First-principles data

[HSE06] zinc-blende SiGe, missing germanium atom neighboring fluorine at an interstitial site, an ordered alloy, charge -2, spin 1/2, about Cs symmetry, nucleus: Ge with 3 Si at 2.39 to 2.45 Å, with the most spin, mean of 2 alike (remark: the isotropic part lacks core polarization): isotropic ⁷³Ge hyperfine constant = -217 MHz, anisotropic ⁷³Ge hyperfine coupling constant b (A∥ = a + 2b) = -9.32 MHz